RuC4O4I2 (space group C2/c) / r2SCAN+rVV10 / effective hole mass 7° away from the [10−1] direction 2.2 m₀ / effective hole mass 24° away from the [101] direction 26 m₀ / effective hole mass parallel to b 44 m₀
cobalt phosphosulfide (space group Pca2_1) / DFT-r2SCAN / hole effective mass along the a axis 0.59 m₀ / m_h* (∥ c) 0.60 m₀ / effective hole mass parallel to b 0.64 m₀
Ca6PN2I3 (space group C2/m) / r2SCAN+rVV10 / hole effective mass at 18° from the c axis 8.6 m₀ / effective hole mass parallel to b 12 m₀ / hole effective mass m_h* at 18° from the (100) normal 12 m₀
Ge2O3F2 (space group P-1) / DFT-r2SCAN / hole effective mass at 18° from the normal to the ab plane 2.4 m₀ / m_h* (9° from a) 11 m₀ / m_h* (3° from b*) 48 m₀
TlY(SeO4)2 (space group P-3m1) / DFT-r2SCAN / hole effective mass in the ab plane 13 m₀ / m_h* (∥ c) 10 m₀
nitratine (sodium nitrate) (space group R-3c) / DFT-r2SCAN / hole effective mass in the ab plane 5.8 m₀
CuHgSeCl (space group Pbam) / DFT-r2SCAN / m_h* (∥ c) 0.34 m₀ / effective hole mass parallel to b 1.5 m₀ / hole effective mass along the a axis 8.5 m₀
KTl2UCl8 (space group P2/m) / r2SCAN+rVV10 / hole effective mass at 2° from the c axis 3.1 m₀ / effective hole mass parallel to b 22 m₀ / hole effective mass m_h* at 2° from the (100) normal 29 m₀
Li4FeSbPo2O12 (space group P1) / DFT-r2SCAN / effective hole mass 9° away from the [1−10] direction 4.2 m₀ / effective hole mass 12° away from the [110] direction 6.1 m₀
C12H24Al2F12N24Zn3 (space group R-3) / r2SCAN+rVV10 / hole effective mass in the ab plane 30 m₀ / m_h* (∥ c) 5.1 m₀
ordered SnSe0.25S0.75 (space group Pmn2_1) / r2SCAN+rVV10 / effective hole mass parallel to b 0.66 m₀ / m_h* (∥ c) 1.0 m₀ / hole effective mass along the a axis 1.2 m₀
AgMgRuF6 (space group P-31c) / DFT-r2SCAN / hole effective mass in the ab plane 10 m₀ / m_h* (∥ c) 8.8 m₀
ordered Sr0.5Ca0.5S (space group R-3m) / r2SCAN+rVV10 / hole effective mass in the ab plane 0.91 m₀ / m_h* (∥ c) 0.92 m₀
LiEu(SO4)2 (space group P-4n2) / DFT-r2SCAN / hole effective mass in the ab plane 37 m₀ / m_h* (∥ c) 15 m₀
C18H12N2O2Pt (space group P2_1/c) / r2SCAN+rVV10 / effective hole mass parallel to b 1.5 m₀
Rb2VSe5 (space group C2) / r2SCAN+rVV10 / effective hole mass parallel to b 2.1 m₀ / m_h* (∥ c) 2.6 m₀
C10H22Cl2CuN2O8S2 (space group P-1) / r2SCAN+rVV10 / m_h* (4° from a) 4.8 m₀ / effective hole mass 11° away from the [111] direction 6.0 m₀ / effective hole mass 19° away from the [01−1] direction 32 m₀
SrMnF5 (space group C2/c) / r2SCAN+U / m_h* (∥ c) 1.5 m₀ / effective hole mass parallel to b 7.8 m₀
Na2Ca2ReO6 (space group C2/m) / DFT-r2SCAN / hole effective mass along the a axis 4.5 m₀
Rb4Ac3InO8 (space group R-3m) / DFT-r2SCAN / hole effective mass in the ab plane 1.3 m₀ / m_h* (∥ c) 2.9 m₀
Ba3CaSi2 (space group Ibam) / DFT-r2SCAN / hole effective mass along the a axis 0.34 m₀ / m_h* (∥ c) 0.38 m₀ / effective hole mass parallel to b 1.4 m₀
Rb2CeCl6 (space group P-3m1) / r2SCAN+rVV10 / hole effective mass in the ab plane 3.4 m₀ / m_h* (∥ c) 2.3 m₀
strontium zinc oxysulfide (space group Cmc2_1) / DFT-r2SCAN / hole effective mass along the a axis 0.97 m₀ / effective hole mass parallel to b 1.2 m₀ / m_h* (∥ c) 2.8 m₀
Cs3AlP2 (space group P2_1/c) / r2SCAN+rVV10 / m_h* (∥ c) 5.5 m₀ / effective hole mass parallel to b 10 m₀
Sr4N2AtBr (space group R-3m) / r2SCAN+rVV10 / hole effective mass in the ab plane 8.3 m₀
KBe2AlF8 (space group R-3m) / DFT-r2SCAN / hole effective mass in the ab plane 28 m₀ / m_h* (∥ c) 9.9 m₀
NaAlCr2O8 (space group C2/m) / DFT-r2SCAN / effective hole mass parallel to b 1.2 m₀ / effective hole mass 19° away from the [10−1] direction 2.0 m₀ / effective hole mass 7° away from the [101] direction 24 m₀
C18H12BeN2O2S2 (space group Aea2) / r2SCAN+rVV10 / effective hole mass parallel to b 3.2 m₀ / hole effective mass along the a axis 12 m₀ / m_h* (∥ c) 21 m₀
Ca2NiWO6 (space group C2/m) / r2SCAN+U / hole effective mass m_h* at 3° from the (100) normal 1.8 m₀ / effective hole mass parallel to b 3.8 m₀ / hole effective mass at 3° from the c axis 4.1 m₀
TeSe2 (space group R-3m) / r2SCAN+rVV10 / hole effective mass in the ab plane 0.76 m₀ / m_h* (∥ c) 0.36 m₀
K2Ag2SnTe4 (space group Fmm2) / r2SCAN+rVV10 / effective hole mass parallel to b 0.26 m₀ / m_h* (∥ c) 1.1 m₀ / hole effective mass along the a axis 2.0 m₀
C10H11NO4 (space group P-1) / r2SCAN+rVV10 / effective hole mass 15° away from the [1−10] direction 19 m₀ / effective hole mass 21° away from the [110] direction 22 m₀ / hole effective mass at 6° from the c axis 40 m₀